Relaxed structures from a DFT study of an N vacancy near the interface of Si2N2O on Si(001)

They can include metastable forms and reference structures, such as a clean host or a free molecule. Learned potentials proposed many of the starting structures, and made any amorphous part.

A periodic cell (H8N49O25Si161, charge -1), relaxed in r2SCAN:
243
Lattice="11.5491 0 0 0 11.5491 0 -0.0578 0.2343 28.0609" pbc="T T T"
N 11.272 0.149 0.182
N 3.436 3.237 0.314
Si 6.531 11.395 0.684
Si 5.056 3.629 0.814
Si 9.396 3.818 0.752
Si 5.843 7.614 0.869
Si 9.652 0.039 0.986
Si 1.295 0.257 0.952
Si 1.225 7.794 0.972
Si 10.356 7.766 1.023
Si 2.031 3.952 1.126
Si 5.787 1.772 2.056
Si 5.557 5.65 2.125
Si 9.559 5.806 2.087
Si 5.949 9.598 2.145
Si 1.831 9.777 2.124
Si 9.48 1.996 2.279
Si 1.878 5.942 2.327
Si 9.697 9.643 2.287
Si 1.63 2.044 2.43
Si 7.592 5.778 3.441
Si 3.871 9.731 3.398
Si 3.788 1.893 3.465
Si 7.57 1.957 3.591
Si 11.436 5.744 3.584
Si 3.799 5.896 3.64
Si 7.751 9.599 3.619
Si 0.027 9.728 3.665
Si 11.32 2.022 3.76
Si 3.812 3.866 4.846
Si 7.638 3.913 4.892
Si 7.654 7.667 4.923
Si 11.504 7.73 4.924
Si 3.849 7.856 4.899
Si 3.813 11.584 4.885
Si 7.661 11.571 4.935
Si 11.477 0.067 5.039
Si 11.449 3.935 5.052
Si 5.717 3.935 6.243
Si 1.911 0.072 6.294
Si 5.729 0.059 6.273
Si 1.914 3.893 6.258
Si 9.514 3.935 6.334
Si 9.58 7.73 6.303
Si 1.91 7.771 6.261
Si 5.744 7.79 6.3
Si 9.547 0.054 6.353
Si 1.917 2.003 7.644
Si 5.75 2.018 7.61
Si 1.935 5.825 7.606
Si 5.725 5.839 7.639
Si 1.897 9.694 7.643
Si 9.567 2.007 7.673
Si 9.575 5.835 7.697
Si 5.749 9.717 7.665
Si 9.564 9.672 7.681
Si 3.842 2.044 8.989
Si 7.647 2.03 9.017
Si 11.528 2.022 8.987
Si 0.01 5.814 8.977
Si 3.818 5.834 9.013
Si 7.642 5.851 9.032
Si 3.823 9.726 9.018
Si 11.528 9.702 9.007
Si 7.652 9.731 9.053
Si -0.007 0.115 10.345
Si 0.015 7.741 10.315
Si 3.833 7.774 10.333
Si 3.847 0.148 10.353
Si 7.668 0.138 10.4
Si 0.006 3.921 10.393
Si 3.825 3.927 10.413
Si 7.665 3.928 10.415
Si 7.652 7.785 10.367
Si 9.633 7.764 11.638
Si 9.631 0.14 11.712
Si 1.927 0.204 11.702
Si 1.928 7.794 11.692
Si 5.729 7.763 11.714
Si 5.738 0.163 11.762
Si 1.908 3.935 11.808
Si 5.742 3.923 11.79
Si 9.625 3.932 11.754
Si 9.664 9.7 12.943
Si 1.934 9.793 12.935
Si 5.719 9.723 12.985
Si 1.945 5.908 13.111
Si 5.764 5.857 13.12
Si 9.604 5.895 13.058
Si 1.916 2.037 13.245
Si 9.681 2.022 13.158
Si 5.743 2.052 13.241
Si 7.704 9.599 14.192
Si 3.793 9.771 14.331
Si 0.047 9.9 14.274
Si -0.022 6.037 14.39
Si 7.762 1.988 14.506
Si 7.704 5.824 14.462
Si 3.87 5.858 14.515
Si 3.82 2.044 14.691
Si -0.004 2.103 14.664
Si 0.048 8.06 15.639
Si 7.708 11.428 15.58
Si 7.657 7.807 15.712
Si 3.81 7.88 15.703
Si 0.052 4.232 15.849
Si 7.857 3.932 15.887
Si 3.846 11.52 15.905
Si 11.494 11.59 15.93
Si 3.847 4.049 16.082
Si 9.633 8.291 16.859
Si 5.897 10.755 16.883
Si 5.7 8.231 17.02
Si 1.902 7.959 17.085
Si 9.43 11.209 17.147
Si 5.942 3.706 17.218
Si 9.777 4.47 17.297
Si 1.855 4.71 17.329
Si 1.882 11.256 17.269
N 1.909 9.583 17.939
O 9.343 1.079 18.008
N 1.757 6.361 18.004
N 9.193 9.664 17.992
N 6.123 2.253 18.262
H 10.102 3.414 18.279
O 5.34 7.279 18.337
Si 9.86 6.64 18.403
N 2.013 0.821 18.625
O 1.554 3.643 18.557
N 6.352 4.731 18.59
Si 6.212 0.568 18.712
N 8.345 7.238 18.973
Si 5.561 6.025 19.377
Si 8.377 8.916 19.408
Si 8.915 1.546 19.499
Si 1.784 2.352 19.506
Si 6.675 3.324 19.519
N 11.099 7.051 19.6
Si 1.671 9.565 19.646
N 4.894 11.321 19.572
Si 1.221 6.615 19.685
Si 3.362 0.465 19.764
H 7.927 6.751 19.765
O 6.896 9.491 19.813
N 7.557 0.555 19.861
N 8.279 3.09 19.99
N 3.398 2.172 20.12
N 4.199 5.209 20.056
O 0.102 9.7 20.052
N 2.147 8.023 20.186
O 10.225 1.315 20.429
O 6.448 6.581 20.648
Si 5.573 10.067 20.649
N 2.549 10.715 20.592
Si 10.892 8.396 20.689
Si 4.176 3.556 20.784
O 5.766 3.178 20.874
N 9.282 8.823 20.874
N 0.872 2.693 21.015
N 1.514 5.536 20.952
N 4.824 8.638 21.227
Si 3.258 5.751 21.419
Si 7.524 0.371 21.572
Si 10.907 2.195 21.628
Si 3.24 8.021 21.561
Si 8.428 3.307 21.727
O 10.035 3.559 21.879
Si 1.464 4.102 21.885
N 6.056 11.154 21.935
Si 6.001 7.487 21.971
N 3.193 4.109 22.064
H 7.671 4.464 22.171
O -0.037 8.069 22.155
Si 2.441 10.617 22.272
N 8.764 11.003 22.277
Si 8.737 9.316 22.42
N 8.054 1.785 22.497
N 7.235 8.524 22.649
N 2.625 9.018 22.834
O 1.057 11.214 22.834
O 3.618 11.496 22.887
N 5.277 6.461 23.09
N 10.784 1.396 23.187
Si 5.169 11.735 23.243
Si 9.158 0.709 23.38
N 5.089 1.895 23.426
H 5.923 2.467 23.484
N 0.8 4.291 23.547
H 6.938 8.625 23.619
Si 11.057 7.934 23.709
O 7.742 6.073 23.815
Si 0.759 0.885 23.855
N 2.101 1.96 23.921
N 9.786 9.112 23.861
N 10.382 6.411 23.963
Si 3.761 2.321 24.374
Si 11.208 5.066 24.524
Si 6.176 5.926 24.458
Si 2.244 9.081 24.492
Si 1.758 3.451 24.702
N 3.381 3.973 24.708
N 0.926 7.96 24.741
Si 8.979 5.82 24.768
H 1.842 10.418 24.849
N 5.5 11.196 24.826
N 8.543 11.518 24.862
N 9.763 4.263 25.041
O 6.786 4.365 25.139
H 5.406 10.222 25.085
Si 4.108 5.385 25.17
Si 9.2 9.969 25.235
O 0.521 0.497 25.42
O 6.283 7.202 25.602
O 3.505 8.939 25.562
N 4.002 1.759 26.012
N 0.452 5.495 26.044
N 3.056 6.433 25.95
Si 1.356 6.896 26.033
O 8.051 9.131 26.022
Si 5.392 0.785 26.101
N 6.792 1.829 26.165
O 8.735 6.571 26.209
Si 8.223 0.893 26.345
N 9.762 1.655 26.332
O 10.345 10.393 26.325
N 1.463 3.068 26.373
Si 10.936 0.375 26.544
Si 9.675 3.351 26.479
Si 6.847 3.539 26.517
Si 7.553 7.656 26.465
Si 3.403 7.891 26.8
Si 2.84 2.28 27.159
Si 0.68 4.296 27.302
N 8.276 3.748 27.427
O 5.647 4.138 27.412
N 1.761 7.886 27.418
O 5.434 11.465 27.487
H 9.915 8.12 27.664
N 10.689 3.853 27.764
O 2.332 0.885 27.854
O 4.517 8.085 27.913
O 7.154 7.711 28.041
N 8.114 11.752 28.002

A periodic cell (H8N49O25Si161, charge +3), relaxed in r2SCAN:
243
Lattice="11.5491 0 0 0 11.5491 0 -0.0578 0.2343 28.0609" pbc="T T T"
O 7.315 7.421 0.055
N 11.309 0.196 0.169
N 3.478 3.28 0.348
Si 9.452 3.872 0.721
Si 6.549 11.448 0.686
Si 1.35 0.291 0.914
Si 5.079 3.653 0.908
Si 5.883 7.594 0.862
Si 1.338 7.759 0.93
Si 9.69 0.073 0.979
Si 10.447 7.779 0.988
Si 2.061 3.975 1.146
Si 5.805 1.78 2.119
Si 9.602 5.84 2.083
Si 5.959 9.608 2.112
Si 1.882 9.782 2.075
Si 5.577 5.672 2.185
Si 9.504 2.037 2.264
Si 9.743 9.649 2.256
Si 1.662 2.052 2.435
Si 1.91 5.949 2.359
Si 7.631 5.794 3.448
Si 3.894 9.74 3.384
Si 3.8 1.893 3.495
Si 7.61 1.97 3.604
Si 11.459 5.76 3.594
Si 7.779 9.601 3.579
Si 0.072 9.733 3.63
Si 3.817 5.909 3.683
Si 11.342 2.029 3.751
Si 3.823 3.868 4.879
Si 7.658 3.926 4.91
Si 7.677 7.684 4.92
Si 11.522 7.747 4.926
Si 3.858 7.877 4.918
Si 3.829 11.575 4.9
Si 7.688 11.563 4.926
Si 11.5 0.065 5.027
Si 11.467 3.941 5.06
Si 1.921 0.069 6.299
Si 5.752 0.058 6.269
Si 1.921 3.891 6.279
Si 5.734 3.933 6.258
Si 9.531 3.934 6.343
Si 9.595 7.745 6.301
Si 1.917 7.78 6.271
Si 5.762 7.799 6.298
Si 9.568 11.595 6.345
Si 5.754 2.008 7.619
Si 1.933 5.831 7.618
Si 5.731 5.845 7.642
Si 1.918 1.992 7.658
Si 9.576 1.996 7.675
Si 9.583 5.844 7.696
Si 1.897 9.694 7.657
Si 5.76 9.717 7.669
Si 9.574 9.674 7.688
Si 3.845 2.034 8.997
Si 7.652 2.022 9.018
Si 11.527 2.014 8.996
Si 0.006 5.811 8.983
Si 3.821 5.829 9.015
Si 7.645 5.845 9.029
Si 3.827 9.725 9.017
Si 11.527 9.702 9.018
Si 7.657 9.73 9.054
Si 0.005 7.739 10.319
Si 3.826 7.77 10.331
Si -0.015 0.106 10.356
Si 3.835 0.133 10.36
Si 7.66 0.128 10.402
Si -0.005 3.915 10.393
Si 3.815 3.918 10.413
Si 7.659 3.921 10.412
Si 7.649 7.78 10.36
Si 9.619 7.75 11.64
Si 9.617 0.131 11.717
Si 1.915 0.194 11.713
Si 5.723 7.748 11.71
Si 1.916 7.785 11.691
Si 5.729 0.154 11.765
Si 1.894 3.927 11.807
Si 5.732 3.909 11.789
Si 9.613 3.919 11.753
Si 9.633 9.687 12.939
Si 1.909 9.775 12.939
Si 5.7 9.708 12.982
Si 5.749 5.843 13.112
Si 1.926 5.897 13.106
Si 9.577 5.88 13.054
Si 1.895 2.029 13.246
Si 5.724 2.035 13.24
Si 9.656 2.013 13.157
Si 7.68 9.576 14.204
Si 3.769 9.749 14.337
Si 0.013 9.881 14.28
Si 11.501 6.02 14.387
Si 7.74 1.967 14.515
Si 3.849 5.848 14.511
Si 7.681 5.799 14.467
Si 3.796 2.039 14.695
Si 11.518 2.085 14.67
Si -0.028 8.038 15.64
Si 7.666 11.406 15.586
Si 7.597 7.778 15.718
Si 3.779 7.858 15.712
Si 0.008 4.214 15.841
Si 7.827 3.909 15.892
Si 3.814 11.508 15.896
Si 11.442 11.567 15.926
Si 3.822 4.045 16.08
Si 9.561 8.259 16.885
Si 5.853 10.743 16.896
Si 1.844 7.945 17.066
Si 5.657 8.226 17.052
Si 5.912 3.698 17.235
Si 9.378 11.161 17.177
Si 9.742 4.44 17.31
Si 1.811 4.695 17.319
Si 1.835 11.225 17.259
N 1.86 9.555 17.936
O 9.303 1.041 18.017
N 1.681 6.356 17.989
N 9.113 9.618 18.036
N 6.092 2.242 18.287
H 10.087 3.386 18.288
Si 9.76 6.604 18.429
O 5.344 7.317 18.422
O 1.528 3.619 18.544
N 1.973 0.779 18.621
N 6.353 4.733 18.61
Si 6.178 0.549 18.732
N 8.25 7.174 19.058
Si 5.535 6.013 19.388
Si 8.884 1.506 19.506
Si 1.751 2.316 19.475
Si 6.664 3.317 19.525
Si 8.302 8.866 19.455
Si 1.106 6.617 19.637
N 11.007 7.072 19.607
Si 1.606 9.557 19.64
N 4.862 11.285 19.604
Si 3.325 0.431 19.754
N 7.526 0.515 19.879
N 4.121 5.192 19.937
H 7.943 6.694 19.9
O 6.82 9.427 19.874
N 8.26 3.055 19.996
O 0.035 9.704 20.036
N 3.37 2.141 20.091
N 2.073 7.997 20.2
O 10.188 1.264 20.444
N 2.516 10.677 20.59
Si 4.141 3.537 20.712
Si 10.828 8.414 20.705
Si 5.525 10.048 20.695
O 6.286 6.472 20.835
O 5.731 3.217 20.871
N 1.395 5.502 20.875
N 9.201 8.769 20.937
N 0.845 2.648 20.994
Si 3.097 5.714 21.212
N 4.752 8.603 21.345
Si 7.509 0.338 21.588
Si 10.883 2.156 21.62
Si 3.126 8.031 21.585
Si 8.429 3.276 21.72
Si 1.411 4.065 21.832
O 10.033 3.541 21.867
N 3.142 4.129 21.96
N 6.047 11.107 21.972
Si 5.893 7.478 22.061
H 7.658 4.421 22.166
O -0.043 8.159 22.163
Si 2.417 10.64 22.27
N 8.724 10.962 22.326
N 8.05 1.76 22.5
Si 8.673 9.278 22.48
N 7.132 8.465 22.764
O 1.064 11.293 22.831
N 2.573 9.042 22.87
O 3.615 11.5 22.868
Si 5.155 0.203 23.246
N 10.778 1.404 23.2
Si 9.154 0.698 23.398
N 5.122 1.919 23.359
H 5.984 2.45 23.368
N 5.234 6.32 23.445
N 0.868 4.322 23.508
H 6.714 8.882 23.598
Si 11.08 8.025 23.723
O 7.905 6.021 23.79
Si 0.792 0.967 23.863
N 2.168 2.038 23.916
N 10.507 6.454 23.931
N 9.726 9.088 23.908
Si 3.837 2.409 24.317
Si 3.897 5.71 24.344
Si 11.305 5.09 24.489
Si 2.232 9.215 24.537
N 3.514 4.121 24.56
Si 6.503 5.957 24.557
Si 1.86 3.545 24.685
Si 9.163 5.89 24.774
N 0.892 8.123 24.807
H 1.866 10.569 24.836
N 5.485 11.264 24.843
N 8.534 11.538 24.89
N 9.847 4.312 25.014
O 6.503 4.471 25.214
H 5.267 10.325 25.154
Si 9.197 10 25.275
O 0.57 0.595 25.431
N 3.154 6.635 25.514
O 3.513 9.142 25.608
O 6.383 7.129 25.687
Si 1.435 6.95 25.942
N 4.078 1.923 25.979
N 0.569 5.532 25.984
Si 5.424 0.887 26.089
N 6.84 1.916 26.131
O 8.051 9.168 26.092
O 8.838 6.633 26.184
N 9.794 1.699 26.311
N 1.582 3.176 26.345
O 10.39 10.438 26.301
Si 8.252 0.949 26.351
Si 9.736 3.391 26.448
Si 10.972 0.424 26.535
Si 6.847 3.588 26.58
Si 7.653 7.681 26.557
Si 3.526 7.913 26.671
Si 2.91 2.361 27.157
Si 0.752 4.36 27.291
N 8.335 3.845 27.355
N 1.959 7.715 27.398
O 5.732 4.184 27.549
O 5.447 11.594 27.487
H 9.991 8.128 27.631
N 10.75 3.91 27.722
O 4.689 7.993 27.742
O 2.377 0.956 27.813
N 8.136 0.265 28.002

A periodic cell (H8N49O25Si161, net moment 1 μB), relaxed in r2SCAN:
243
Lattice="11.5491 0 0 0 11.5491 0 -0.0578 0.2343 28.0609" pbc="T T T"
O 7.309 7.455 0.062
N 11.313 0.178 0.17
N 3.484 3.281 0.335
Si 6.551 11.434 0.692
Si 9.477 3.842 0.752
Si 1.35 0.292 0.922
Si 5.093 3.662 0.872
Si 5.877 7.612 0.87
Si 1.313 7.775 0.941
Si 9.694 0.057 0.987
Si 10.435 7.775 1.004
Si 2.068 3.98 1.136
Si 5.818 1.79 2.086
Si 9.608 5.828 2.084
Si 5.965 9.613 2.124
Si 1.878 9.79 2.079
Si 5.579 5.675 2.161
Si 9.522 2.013 2.276
Si 1.911 5.955 2.349
Si 9.74 9.647 2.268
Si 1.663 2.06 2.424
Si 7.631 5.795 3.442
Si 3.894 9.743 3.39
Si 3.81 1.905 3.477
Si 7.611 1.973 3.597
Si 11.466 5.759 3.596
Si 7.78 9.603 3.595
Si 0.072 9.735 3.639
Si 3.821 5.912 3.67
Si 11.356 2.029 3.76
Si 3.829 0.04 4.886
Si 3.829 3.874 4.861
Si 7.664 3.927 4.897
Si 7.677 7.684 4.919
Si 11.528 7.749 4.923
Si 3.865 7.877 4.909
Si 7.687 11.574 4.923
Si 11.504 0.067 5.029
Si 11.471 3.943 5.055
Si 5.736 3.941 6.247
Si 1.926 0.074 6.297
Si 5.75 0.063 6.265
Si 9.569 0.053 6.345
Si 1.928 3.899 6.268
Si 9.535 3.941 6.339
Si 9.6 7.744 6.302
Si 1.924 7.783 6.269
Si 5.763 7.8 6.3
Si 1.923 2.005 7.649
Si 5.758 2.019 7.609
Si 1.941 5.832 7.612
Si 5.733 5.847 7.639
Si 9.577 2.007 7.67
Si 9.585 5.845 7.697
Si 1.902 9.701 7.652
Si 5.759 9.725 7.665
Si 9.574 9.679 7.685
Si -0.018 2.021 8.993
Si 3.846 2.043 8.992
Si 7.653 2.029 9.015
Si 0.013 5.818 8.983
Si 3.823 5.836 9.016
Si 7.648 5.854 9.031
Si -0.017 9.706 9.016
Si 3.829 9.729 9.021
Si 7.656 9.735 9.054
Si 0.01 7.743 10.323
Si 3.828 7.775 10.336
Si -0.012 0.115 10.355
Si 3.84 0.148 10.359
Si 7.661 0.14 10.402
Si 0 3.921 10.397
Si 3.82 3.926 10.416
Si 7.661 3.928 10.412
Si 7.647 7.787 10.365
Si 9.621 7.761 11.64
Si 9.619 0.138 11.715
Si 1.918 0.199 11.715
Si 1.921 7.792 11.698
Si 5.723 7.76 11.714
Si 5.73 0.162 11.765
Si 1.9 3.932 11.813
Si 5.736 3.918 11.791
Si 9.615 3.928 11.755
Si 9.637 9.698 12.945
Si 5.7 9.72 12.986
Si 1.914 9.784 12.95
Si 1.93 5.905 13.117
Si 5.749 5.853 13.119
Si 9.583 5.891 13.059
Si 5.729 2.048 13.246
Si 9.662 2.018 13.162
Si 1.899 2.034 13.255
Si 7.678 9.594 14.197
Si 3.778 9.761 14.34
Si 0.013 9.889 14.279
Si 11.502 6.029 14.39
Si 7.743 1.978 14.514
Si 7.683 5.816 14.466
Si 3.856 5.855 14.519
Si 3.803 2.043 14.699
Si -0.029 2.091 14.671
Si -0.01 8.049 15.645
Si 7.678 11.417 15.593
Si 7.609 7.799 15.714
Si 3.784 7.87 15.719
Si 0.016 4.223 15.848
Si 7.831 3.922 15.892
Si 3.817 11.515 15.908
Si 11.452 11.574 15.936
Si 3.827 4.052 16.091
Si 9.571 8.274 16.877
Si 5.863 10.755 16.896
Si 5.668 8.237 17.044
Si 1.853 7.955 17.066
Si 5.921 3.71 17.232
Si 9.387 11.18 17.168
Si 9.743 4.454 17.305
Si 1.817 4.701 17.318
Si 1.844 11.238 17.255
N 1.865 9.569 17.939
O 9.312 1.058 18.023
N 1.688 6.36 17.99
N 9.129 9.637 18.031
N 6.097 2.253 18.288
H 10.072 3.4 18.289
Si 9.77 6.621 18.417
O 5.343 7.314 18.403
O 1.526 3.627 18.547
N 1.973 0.791 18.623
N 6.356 4.742 18.609
Si 6.181 0.559 18.73
N 8.26 7.196 19.041
Si 5.535 6.022 19.387
Si 8.313 8.887 19.441
Si 8.886 1.522 19.509
Si 1.752 2.327 19.48
Si 6.662 3.328 19.528
Si 1.119 6.626 19.637
N 11.015 7.079 19.6
Si 1.61 9.568 19.638
N 4.865 11.302 19.602
Si 3.327 0.442 19.754
N 7.528 0.531 19.88
N 4.126 5.196 19.944
H 7.926 6.718 19.874
O 6.834 9.452 19.863
N 8.257 3.068 20.007
O 0.041 9.714 20.049
N 3.371 2.15 20.093
N 2.075 8.012 20.189
O 10.188 1.279 20.449
N 2.516 10.692 20.59
Si 4.137 3.548 20.718
Si 10.833 8.416 20.701
Si 5.53 10.057 20.688
O 6.305 6.5 20.799
O 5.729 3.22 20.873
N 1.404 5.518 20.881
N 9.21 8.79 20.921
N 0.842 2.663 20.995
Si 3.116 5.727 21.237
N 4.758 8.622 21.308
Si 7.51 0.349 21.59
Si 10.886 2.167 21.628
Si 3.146 8.025 21.564
Si 8.425 3.286 21.733
Si 1.411 4.083 21.838
O 10.03 3.547 21.877
N 3.138 4.132 21.961
N 6.046 11.126 21.965
Si 5.885 7.475 22.06
H 7.663 4.436 22.187
O 11.494 8.129 22.158
Si 2.422 10.633 22.271
N 8.729 10.973 22.318
N 8.05 1.767 22.507
Si 8.67 9.285 22.466
N 7.143 8.479 22.734
O 1.067 11.289 22.829
N 2.577 9.03 22.853
O 3.617 11.489 22.878
N 10.782 1.404 23.202
Si 5.157 0.201 23.252
Si 9.157 0.699 23.399
N 5.12 1.915 23.378
H 5.98 2.447 23.392
N 5.208 6.405 23.372
N 0.835 4.317 23.508
Si 11.062 7.992 23.717
H 6.809 8.735 23.664
O 7.828 6.071 23.828
Si 0.799 0.962 23.864
N 2.163 2.032 23.914
N 10.453 6.436 23.937
N 9.731 9.09 23.891
Si 3.834 2.417 24.337
Si 11.27 5.084 24.5
Si 2.227 9.176 24.521
N 3.488 4.106 24.551
Si 4.1 5.668 24.592
Si 6.392 5.919 24.602
Si 1.857 3.553 24.666
Si 9.094 5.867 24.779
N 0.891 8.078 24.782
H 1.838 10.524 24.819
N 5.491 11.248 24.843
N 8.543 11.528 24.888
N 9.819 4.298 25.033
H 5.293 10.3 25.139
O 6.745 4.401 25.206
Si 9.209 9.99 25.265
O 0.573 0.582 25.431
N 3.141 6.605 25.618
O 3.499 9.118 25.601
O 6.377 7.15 25.714
N 4.075 1.891 25.989
N 0.541 5.529 25.991
Si 1.433 6.935 25.953
Si 5.422 0.859 26.102
O 8.074 9.157 26.089
N 6.84 1.876 26.163
O 8.833 6.612 26.212
N 9.797 1.681 26.316
N 1.578 3.171 26.334
O 10.402 10.425 26.292
Si 8.258 0.923 26.363
Si 10.978 0.411 26.538
Si 9.734 3.376 26.47
Si 6.885 3.554 26.593
Si 7.654 7.674 26.561
Si 3.496 7.915 26.704
Si 2.906 2.358 27.151
Si 0.754 4.353 27.283
N 8.346 3.788 27.42
N 1.905 7.764 27.404
O 5.727 4.182 27.496
O 5.447 11.55 27.491
H 9.984 8.138 27.647
N 10.762 3.89 27.733
O 2.37 0.955 27.814
O 4.649 8.039 27.789
N 8.143 0.237 28.007

A periodic cell (H8N49O25Si161, charge -1), relaxed in r2SCAN:
243
Lattice="11.5491 0 0 0 11.5491 0 -0.0578 0.2343 28.0609" pbc="T T T"
O 7.319 7.441 0.056
N 11.308 0.188 0.165
N 3.476 3.279 0.351
Si 9.443 3.873 0.703
Si 6.547 11.439 0.675
Si 1.349 0.293 0.91
Si 5.078 3.656 0.896
Si 5.879 7.6 0.852
Si 1.348 7.759 0.897
Si 9.687 0.069 0.974
Si 10.455 7.78 0.98
Si 2.055 3.983 1.128
Si 5.801 1.779 2.095
Si 9.6 5.842 2.065
Si 5.964 9.608 2.104
Si 1.878 9.781 2.056
Si 9.501 2.035 2.245
Si 5.572 5.676 2.167
Si 9.742 9.649 2.247
Si 1.908 5.956 2.342
Si 1.65 2.061 2.415
Si 7.629 5.796 3.438
Si 3.891 9.74 3.376
Si 3.793 1.899 3.478
Si 7.605 1.97 3.589
Si 11.459 5.759 3.582
Si 7.78 9.6 3.577
Si 0.072 9.731 3.622
Si 11.336 2.033 3.74
Si 3.812 5.912 3.671
Si 3.822 3.87 4.859
Si 7.66 3.925 4.891
Si 7.673 7.685 4.913
Si 11.52 7.748 4.913
Si 3.857 7.878 4.905
Si 3.821 11.582 4.882
Si 7.686 11.569 4.913
Si 11.495 0.067 5.011
Si 11.463 3.94 5.044
Si 5.732 3.936 6.243
Si 1.915 0.07 6.291
Si 5.747 0.058 6.257
Si 1.919 3.894 6.265
Si 9.531 3.936 6.335
Si 9.595 7.742 6.298
Si 1.915 7.781 6.266
Si 5.758 7.798 6.295
Si 9.566 11.595 6.338
Si 1.916 1.999 7.648
Si 5.755 2.012 7.606
Si 1.934 5.828 7.61
Si 5.728 5.843 7.634
Si 9.574 1.999 7.668
Si 9.58 5.84 7.693
Si 1.892 9.698 7.652
Si 5.754 9.722 7.662
Si 9.569 9.675 7.684
Si 3.844 2.034 8.991
Si 7.65 2.019 9.015
Si 11.526 2.012 8.997
Si 0.007 5.812 8.983
Si 3.819 5.83 9.013
Si 7.642 5.848 9.028
Si 3.824 9.724 9.019
Si 11.524 9.7 9.02
Si 7.651 9.73 9.054
Si 0.004 7.736 10.325
Si 3.825 7.768 10.335
Si -0.019 0.107 10.366
Si 3.838 0.14 10.364
Si 7.658 0.131 10.407
Si -0.006 3.914 10.4
Si 3.818 3.92 10.416
Si 7.656 3.921 10.412
Si 7.641 7.779 10.364
Si 9.613 7.753 11.641
Si 9.612 0.129 11.73
Si 1.917 0.187 11.721
Si 5.719 7.75 11.717
Si 1.919 7.782 11.699
Si 5.728 0.15 11.776
Si 1.898 3.924 11.815
Si 5.734 3.911 11.797
Si 9.607 3.921 11.76
Si 5.702 9.704 12.997
Si 9.632 9.682 12.956
Si 1.917 9.77 12.957
Si 5.746 5.845 13.13
Si 1.928 5.897 13.12
Si 9.574 5.886 13.063
Si 9.649 2.015 13.174
Si 1.897 2.025 13.258
Si 5.727 2.04 13.255
Si 7.676 9.574 14.219
Si 0.013 9.867 14.283
Si 11.497 6.022 14.387
Si 3.781 9.738 14.353
Si 7.734 1.977 14.54
Si 3.851 5.844 14.53
Si 7.68 5.813 14.481
Si 3.8 2.03 14.705
Si 11.515 2.086 14.671
Si 7.67 11.403 15.604
Si 3.786 7.852 15.745
Si 0.001 8.03 15.656
Si 0.013 4.221 15.847
Si 7.612 7.785 15.753
Si 7.82 3.931 15.921
Si 3.814 11.498 15.91
Si 11.444 11.562 15.924
Si 3.815 4.038 16.098
Si 9.592 8.252 16.9
Si 5.856 10.738 16.912
Si 1.856 7.93 17.099
Si 5.661 8.207 17.095
Si 1.831 11.223 17.241
Si 9.389 11.168 17.171
Si 5.9 3.726 17.259
Si 9.751 4.451 17.319
Si 1.808 4.703 17.329
N 1.85 9.561 17.922
O 9.314 1.055 18.009
N 1.711 6.341 18.028
N 9.147 9.626 18.035
N 6.108 2.251 18.272
H 10.086 3.377 18.278
O 1.483 3.627 18.538
Si 9.819 6.607 18.457
O 5.322 7.3 18.455
N 1.941 0.774 18.593
Si 6.178 0.565 18.729
N 6.27 4.739 18.66
N 8.291 7.186 19.038
Si 1.74 2.314 19.45
Si 8.879 1.53 19.493
Si 6.631 3.313 19.547
Si 5.479 6.021 19.49
Si 8.334 8.874 19.453
N 11.062 7.028 19.646
Si 1.593 9.572 19.627
N 4.869 11.308 19.602
Si 3.32 0.444 19.725
Si 1.198 6.593 19.725
N 7.53 0.538 19.87
H 7.912 6.706 19.85
O 6.866 9.473 19.851
N 3.379 2.157 19.982
N 8.245 3.077 19.992
O 0.017 9.701 20.018
N 4.123 5.236 20.181
N 2.087 8.039 20.172
O 10.167 1.268 20.44
N 2.496 10.707 20.563
Si 4.109 3.541 20.724
Si 10.855 8.395 20.709
Si 5.563 10.08 20.688
O 6.352 6.536 20.831
O 5.705 3.149 20.879
N 9.224 8.757 20.936
N 0.825 2.632 20.954
N 1.445 5.54 21.034
N 4.803 8.664 21.309
Si 3.195 8.03 21.518
Si 7.535 0.353 21.583
Si 10.885 2.149 21.615
Si 3.137 5.74 21.647
Si 8.433 3.284 21.718
Si 1.42 4.02 21.839
O 10.036 3.539 21.858
N 3.104 3.917 21.991
N 6.075 11.146 21.965
Si 5.889 7.492 22.09
H 7.662 4.426 22.176
O -0.026 8.175 22.171
Si 2.439 10.637 22.249
N 8.753 10.968 22.307
N 8.073 1.767 22.498
Si 8.687 9.281 22.474
N 7.154 8.496 22.765
N 2.621 9.045 22.832
O 1.083 11.283 22.822
O 3.64 11.53 22.792
Si 5.161 0.224 23.236
N 10.797 1.392 23.194
H 6.006 2.474 23.346
Si 9.178 0.695 23.389
N 5.162 1.926 23.416
N 5.252 6.397 23.407
N 0.813 4.213 23.514
H 6.765 8.88 23.627
Si 11.099 8.017 23.727
O 7.869 6.031 23.833
Si 0.825 0.95 23.865
N 10.501 6.447 23.925
N 9.742 9.091 23.907
N 2.195 1.989 23.969
Si 3.601 5.799 24.003
Si 3.867 2.478 24.335
Si 11.301 5.069 24.471
Si 6.418 5.946 24.546
Si 2.281 9.181 24.5
N 3.508 4.139 24.597
Si 1.884 3.529 24.68
Si 9.148 5.894 24.775
N 0.913 8.12 24.793
H 1.93 10.544 24.796
N 5.46 11.244 24.83
N 8.54 11.534 24.879
N 9.83 4.312 25.011
H 5.186 10.316 25.134
O 6.496 4.443 25.19
Si 9.185 9.987 25.268
O 0.545 0.535 25.42
N 3.175 6.612 25.517
O 3.547 9.125 25.599
O 6.352 7.079 25.734
Si 1.486 6.927 25.909
N 4.09 1.918 26.001
N 0.567 5.528 25.964
Si 5.416 0.872 26.075
N 6.838 1.899 26.131
O 8.02 9.151 26.058
O 8.848 6.643 26.194
Si 8.25 0.941 26.344
N 9.792 1.693 26.311
O 10.349 10.425 26.331
N 1.564 3.148 26.353
Si 9.73 3.389 26.437
Si 10.961 0.406 26.532
Si 7.633 7.663 26.546
Si 6.833 3.583 26.553
Si 3.55 7.86 26.636
Si 2.911 2.36 27.148
N 8.325 3.834 27.344
Si 0.75 4.358 27.265
N 1.963 7.715 27.384
O 5.745 4.184 27.549
O 5.457 11.564 27.471
H 9.981 8.14 27.632
N 10.743 3.917 27.711
O 2.384 0.95 27.82
O 4.675 8.016 27.76
N 8.136 0.255 27.995
